DFT results

formula	case	theory	remark	mean harmonic wavenumber weighted by IR intensity [1/cm]
α-cristobalite SiO2(101) surface with 4.9 single silanol groups per nm²	band of the Si-O stretch of OH bonded to Si (mixed with the motion of the slab's own bonds; bend of OH bonded to Si; the higher in wavenumber of 2 such; 4 modes per cell) at the reacting site after the step Zn-O-H* + HfCl4 → Zn-O-HfCl3* + HCl (earlier: ZnMe2 binds at O-H and loses Me as CH4, then H2O replaces the grafted group's Me with OH, releasing CH4), lateral cell size 1.6 nm²	DFT-PBEsol	such values missed their lab check in r2SCAN+rVV10; the product may have lower forms	934